Calculated properties

## Ca3MgO4 in Cmmm, interstitial S
r²SCAN, against HSE06's band edges results
E_C − E_D: 3.99 eV
acceptor ionization energy ΔE_A from the valence band edge: 4.29 eV
deepest defect transition level, from the nearer of the VBM and CBM: 1.62 eV

## Ag2GeHgS2Se2 in C2, vanadium on the Ge site
r²SCAN+rVV10, against HSE06's band edges results
E_C − E_D: 0.46 eV
deepest defect transition level, from the nearer of the VBM and CBM: 0.46 eV
defect luminescence band maximum: 0.36 eV
defect capture barrier E_b (classical): 0.12 eV

## N11Si6Y3 in P4bm, interstitial Pd
r²SCAN, against HSE06's band edges results
E_C − E_D: 2.29 eV
deepest defect transition level, from the nearer of the VBM and CBM: 2.02 eV

## Be2SnSiP4 in I-4, interstitial Ni
r²SCAN, against HSE06's band edges results
E_C − E_D: 1.45 eV
deepest defect transition level, from the nearer of the VBM and CBM: 0.19 eV

## Zr5Ti7O24 in Pc, interstitial F
r²SCAN, against HSE06's band edges results
E_C − E_D: 2.85 eV
acceptor ionization energy ΔE_A from the valence band edge: 1.99 eV
deepest defect transition level, from the nearer of the VBM and CBM: 1.99 eV

## B3 beryllium monosulfide, Pb on the Be site
r²SCAN, against HSE06's band edges results
E_C − E_D: 2.04 eV
deepest defect transition level, from the nearer of the VBM and CBM: 2.04 eV

## Li3PaS4 in P2/c, Sc on the Pa site
r²SCAN, against HSE06's band edges results
E_C − E_D: 2.13 eV
acceptor ionization energy ΔE_A from the valence band edge: 1.30 eV
deepest defect transition level, from the nearer of the VBM and CBM: 1.30 eV
defect luminescence band maximum: 1.15 eV
defect capture barrier E_b (classical): 0.50 eV

## Bi7O18Ta3 in C2/m, Mo on the Ta site
r²SCAN, against HSE06's band edges results
E_C − E_D: 1.52 eV
acceptor ionization energy ΔE_A from the valence band edge: 2.69 eV
deepest defect transition level, from the nearer of the VBM and CBM: 1.52 eV

## SnTaO3 in C2, interstitial S
a hydrogen-like model (on r²SCAN's band mass) results
remark: a hydrogen-like estimate
E_C − E_D: 0.00 eV
deepest defect transition level, from the nearer of the VBM and CBM: 0.00 eV

## PdSi64 in P-43m, interstitial Cu
a hydrogen-like model (on r²SCAN's band mass) results
remark: a hydrogen-like estimate
E_C − E_D: 0.04 eV
deepest defect transition level, from the nearer of the VBM and CBM: 0.04 eV

## gamma-Y2Si2O7 in P21/c, interstitial K
r²SCAN, against HSE06's band edges results
E_C − E_D: 1.73 eV
deepest defect transition level, from the nearer of the VBM and CBM: 1.73 eV

## Hg2MgS3 in Imm2, interstitial Na
a hydrogen-like model (on r²SCAN+rVV10's band mass) results
remark: a hydrogen-like estimate
E_C − E_D: 0.01 eV
deepest defect transition level, from the nearer of the VBM and CBM: 0.01 eV

## La2O5Sr2 in Cmce, interstitial Al
r²SCAN, against HSE06's band edges results
E_C − E_D: 1.04 eV
acceptor ionization energy ΔE_A from the valence band edge: 4.43 eV
deepest defect transition level, from the nearer of the VBM and CBM: 1.17 eV

## BaSrO2 in R-3m, interstitial Fe
r²SCAN, against HSE06's band edges results
E_C − E_D: 0.43 eV
deepest defect transition level, from the nearer of the VBM and CBM: 1.25 eV

## AsS6Sb3 in Pmc21, Ni on the Sb site
r²SCAN+rVV10, against HSE06's band edges results
E_C − E_D: 1.31 eV
acceptor ionization energy ΔE_A from the valence band edge: 0.63 eV
deepest defect transition level, from the nearer of the VBM and CBM: 0.63 eV
defect luminescence band maximum: 0.57 eV
defect capture barrier E_b (classical): 0.33 eV

## Ga4Sb3As in P-43m, interstitial Cd
r²SCAN+rVV10, against HSE06's band edges results
E_C − E_D: 0.06 eV
deepest defect transition level, from the nearer of the VBM and CBM: 0.11 eV

## AsMgPSi in I212121, interstitial Pd
r²SCAN, against HSE06's band edges results
E_C − E_D: 1.37 eV
deepest defect transition level, from the nearer of the VBM and CBM: 0.52 eV

## Sr6CaSn(BO3)6 in R-3, interstitial Br
r²SCAN, against HSE06's band edges results
E_C − E_D: 3.94 eV
acceptor ionization energy ΔE_A from the valence band edge: 2.12 eV
deepest defect transition level, from the nearer of the VBM and CBM: 2.12 eV

## Hf7O16Si in P1, interstitial F
r²SCAN, against HSE06's band edges results
E_C − E_D: 4.47 eV
acceptor ionization energy ΔE_A from the valence band edge: 1.63 eV
deepest defect transition level, from the nearer of the VBM and CBM: 1.63 eV

## YGG garnet, interstitial Al
a hydrogen-like model (on r²SCAN's band mass) results
remark: a hydrogen-like estimate
E_C − E_D: 0.03 eV

## Ca2PO3N in Pnma, Y on Ca's site
r²SCAN, against HSE06's band edges results
E_C − E_D: 0.80 eV
deepest defect transition level, from the nearer of the VBM and CBM: 0.80 eV

## Ag2SeSnTe2 in Cmc21, interstitial Na
a hydrogen-like model (on r²SCAN+rVV10's band mass) results
remark: a hydrogen-like estimate
E_C − E_D: 0.01 eV
deepest defect transition level, from the nearer of the VBM and CBM: 0.01 eV

## zinc-blende magnesium telluride, Tl on the Mg site
r²SCAN+rVV10, against HSE06's band edges results
E_C − E_D: 1.74 eV
acceptor ionization energy ΔE_A from the valence band edge: 2.05 eV
deepest defect transition level, from the nearer of the VBM and CBM: 1.60 eV

## Ag2CdGeSeTe3 in Cm, interstitial Li
a hydrogen-like model (on r²SCAN+rVV10's band mass) results
remark: a hydrogen-like estimate
E_C − E_D: 0.01 eV
deepest defect transition level, from the nearer of the VBM and CBM: 0.01 eV

## Ga4GeSb2Se in I-42m, interstitial S
r²SCAN, against HSE06's band edges results
E_C − E_D: 0.45 eV
deepest defect transition level, from the nearer of the VBM and CBM: 0.21 eV

## AcH2I in P-3m1, As on the I site
r²SCAN+rVV10, against HSE06's band edges results
E_C − E_D: 2.12 eV
acceptor ionization energy ΔE_A from the valence band edge: 2.43 eV
deepest defect transition level, from the nearer of the VBM and CBM: 1.39 eV

## As4BeCdGe2 in I-4, native Be interstitial
r²SCAN, against HSE06's band edges results
E_C − E_D: 0.38 eV
deepest defect transition level, from the nearer of the VBM and CBM: 0.38 eV

## Ag2Ga2SSe3 in C2, interstitial Co
r²SCAN, against HSE06's band edges results
E_C − E_D: 0.09 eV
deepest defect transition level, from the nearer of the VBM and CBM: 0.20 eV

## BeGeN2 in Pna21, interstitial F
r²SCAN, against HSE06's band edges results
E_C − E_D: 3.53 eV
acceptor ionization energy ΔE_A from the valence band edge: 1.88 eV
deepest defect transition level, from the nearer of the VBM and CBM: 1.88 eV

## cubic pyrochlore scandium digermanate, interstitial Li
r²SCAN, against HSE06's band edges results
E_C − E_D: 0.91 eV
deepest defect transition level, from the nearer of the VBM and CBM: 0.91 eV

## Gd2S3-type yttrium sesquioxide, interstitial As
r²SCAN, against HSE06's band edges results
E_C − E_D: 1.33 eV
acceptor ionization energy ΔE_A from the valence band edge: 2.94 eV
deepest defect transition level, from the nearer of the VBM and CBM: 1.85 eV

## 15R-zinc monosulfide, C on the S site
r²SCAN, against HSE06's band edges results
E_C − E_D: 2.95 eV
acceptor ionization energy ΔE_A from the valence band edge: 1.03 eV
deepest defect transition level, from the nearer of the VBM and CBM: 1.41 eV